Relaxed structures from a DFT study of an adatom of Ni on free-standing monolayer GeS (puckered)

They can include metastable forms and reference structures, such as a clean host or a free molecule. Learned potentials proposed many of the starting structures, and made any amorphous part.

A slab (Ge50NiS50, charge -1, net moment 1 μB), relaxed in rev-vdW-DF2:
101
Lattice="18.3517 0 0 0 21.881 0 0 0 19" pbc="T T F"
Ge 14.667 13.091 7.546
Ge 0.009 17.449 7.474
S 16.429 20.133 7.537
Ge 7.341 13.139 7.6
Ge 11.014 13.098 7.573
Ge 18.341 13.125 7.571
Ge 3.675 13.154 7.599
Ge 7.351 17.47 7.598
Ge 10.993 17.491 7.596
Ge 14.644 17.539 7.607
Ge 14.651 0.001 7.7
Ge 0.001 8.742 7.718
Ge 3.66 8.749 7.722
Ge 7.34 8.74 7.702
Ge 10.993 8.729 7.694
Ge 14.681 8.724 7.705
S 1.85 15.831 7.746
S 16.47 15.859 7.714
Ge 3.689 17.543 7.712
Ge 10.964 0.028 7.763
S 12.844 11.441 7.812
S 1.834 11.501 7.838
S 5.497 11.495 7.844
S 9.183 11.461 7.809
S 16.507 11.464 7.817
S 5.538 15.822 7.757
S 9.188 15.826 7.792
S 12.821 15.851 7.781
S 1.83 20.245 7.842
Ge 7.271 21.878 7.828
Ge 3.635 0.033 7.86
Ge 3.594 4.318 7.945
Ge 14.737 4.348 7.93
Ge 7.295 4.367 7.891
Ge 11.015 4.367 7.873
S 9.138 20.264 7.949
S 12.8 20.264 7.898
Ge 18.349 4.337 8.011
S 1.829 7.119 8.039
S 5.499 7.115 7.991
S 9.16 7.091 8.001
S 12.835 7.096 7.978
S 16.529 7.108 8.024
S 5.456 20.24 8.034
S 9.151 2.744 8.109
S 12.866 2.743 8.135
Ge 18.262 21.763 8.144
S 5.46 2.734 8.196
S 1.779 2.69 8.39
S 16.544 2.732 8.379
S 18.302 17.926 9.824
Ge 16.662 19.66 9.846
S 3.659 13.732 9.943
S 7.353 13.667 9.935
S 11.027 13.651 9.922
S 14.669 13.681 9.884
S 18.319 13.698 9.904
S 3.668 9.391 10.049
S 7.337 9.381 10.03
S 11.002 9.362 10.022
S 14.674 9.356 10.032
S 18.348 9.393 10.045
S 7.367 17.939 9.97
S 11.006 17.993 9.959
S 14.666 18.028 9.983
S 14.699 0.377 10.11
S 10.983 0.474 10.144
Ge 12.846 15.322 10.131
Ge 16.495 15.35 10.086
Ge 1.818 15.369 10.112
Ge 5.478 15.419 10.136
S 3.717 17.819 10.061
S 7.338 0.481 10.203
S 7.329 4.984 10.221
S 11.006 4.972 10.205
S 3.686 5.074 10.247
S 14.654 5.071 10.238
Ge 1.833 11.044 10.21
Ge 5.513 11.038 10.213
Ge 9.173 11.032 10.185
Ge 12.834 11.003 10.191
Ge 16.499 11.026 10.196
Ge 9.175 15.282 10.158
Ge 12.844 19.648 10.244
Ge 1.416 19.93 10.191
S 3.625 0.458 10.27
S 18.349 5.05 10.315
Ge 5.435 19.471 10.35
Ge 9.16 19.589 10.274
Ge 12.885 2.008 10.44
Ge 9.164 2.128 10.443
Ge 9.174 6.614 10.378
Ge 1.841 6.707 10.424
Ge 5.531 6.685 10.369
Ge 12.805 6.676 10.36
Ge 16.499 6.704 10.41
Ge 5.481 2.062 10.526
Ni 17.982 21.467 10.464
Ge 16.259 2.333 10.76
Ge 2.096 2.395 10.773
S 0.004 1.396 11.526

A slab (Ge50NiS50, charge -2), relaxed in rev-vdW-DF2:
101
Lattice="18.3517 0 0 0 21.881 0 0 0 19" pbc="T T F"
Ge 7.336 13.076 7.391
Ge 11.017 13.076 7.391
Ge 3.658 13.163 7.446
Ge 14.695 13.163 7.446
Ge 7.37 17.419 7.418
Ge 10.983 17.419 7.418
Ge 0.001 13.169 7.456
Ge 0.001 17.599 7.513
Ge 0.001 8.734 7.611
Ge 3.647 8.726 7.589
Ge 14.706 8.726 7.589
Ge 7.331 8.755 7.563
Ge 11.022 8.755 7.563
S 9.177 11.377 7.576
S 5.454 11.473 7.65
S 12.899 11.473 7.65
S 5.566 15.778 7.565
S 9.177 15.762 7.601
S 12.787 15.778 7.565
S 1.835 15.916 7.639
S 16.518 15.916 7.639
Ge 3.715 17.543 7.58
Ge 14.638 17.543 7.58
S 1.828 11.511 7.694
S 16.525 11.511 7.694
S 1.91 20.182 7.672
S 16.443 20.182 7.671
Ge 3.681 21.876 7.732
Ge 7.315 21.878 7.724
Ge 11.038 21.878 7.724
Ge 14.672 21.876 7.732
Ge 7.317 4.379 7.803
Ge 11.036 4.379 7.803
S 9.176 20.271 7.831
Ge 3.587 4.319 7.893
Ge 14.766 4.319 7.893
S 1.813 7.104 7.936
S 5.487 7.101 7.865
S 9.177 7.131 7.865
S 12.866 7.101 7.865
S 16.54 7.104 7.936
S 5.512 20.226 7.899
S 12.841 20.226 7.899
S 9.177 2.756 8.042
Ge 0.001 4.292 7.982
Ge 0.001 21.753 8.009
S 5.484 2.761 8.113
S 12.87 2.761 8.113
S 1.802 2.692 8.394
S 16.552 2.692 8.394
S 7.35 13.571 9.719
S 11.003 13.571 9.719
S 0.001 13.723 9.783
S 3.664 13.749 9.782
S 14.69 13.748 9.782
S 7.398 17.902 9.791
S 10.955 17.902 9.792
S 0.001 9.42 9.926
S 3.658 9.393 9.901
S 7.323 9.405 9.874
S 11.03 9.405 9.874
S 14.695 9.393 9.901
Ge 5.493 15.412 9.948
Ge 12.86 15.411 9.948
S 3.82 17.739 9.931
S 14.534 17.739 9.931
S 0.001 18.013 9.864
Ge 5.503 11.054 10.028
Ge 9.177 11.087 9.964
Ge 12.85 11.054 10.028
Ge 9.177 15.168 9.967
Ge 1.83 15.406 9.99
Ge 16.523 15.406 9.99
S 3.696 0.413 10.145
S 14.657 0.413 10.146
S 7.366 0.468 10.1
S 10.987 0.468 10.1
S 7.347 5.037 10.119
S 11.006 5.037 10.119
Ge 1.841 11.064 10.063
Ge 16.513 11.064 10.063
Ge 9.177 19.529 10.133
Ge 1.532 19.952 10.054
Ge 16.822 19.952 10.054
S 3.688 5.097 10.18
S 14.665 5.097 10.18
Ge 5.532 6.721 10.247
Ge 9.177 6.683 10.247
Ge 12.821 6.721 10.247
Ge 5.494 19.431 10.209
Ge 12.859 19.431 10.209
S 0.001 5.078 10.258
Ge 1.843 6.728 10.325
Ge 16.51 6.728 10.325
Ni 0.001 21.681 10.327
Ge 5.497 2.032 10.426
Ge 12.856 2.032 10.426
Ge 9.176 2.115 10.368
Ge 2.129 2.328 10.773
Ge 16.224 2.328 10.773
S 0.001 1.504 11.609
